Computed values

The 13 O atoms (those within 4 Å of the defect) at an O vacancy (charge +2; the missing O was bonded to 2 Ga and 1 Zn; nearest metals Ga at 1.9 Å, Ga at 2.2 Å, Zn at 2.5 Å, Ga at 3.4 Å and Ga at 3.5 Å) in amorphous Ga-Zn mixed oxide with a molar Ga-to-Zn ratio of 2:1 was studied in r2SCAN (remark: not checked against measurements; a learned potential made the glass; without the cell's charged background, about 0.2 eV higher per unit of positive charge), where its mean initial-state chemical shift in O 1s binding energy with respect to the same sites in the defect-free host equals 0.19 eV.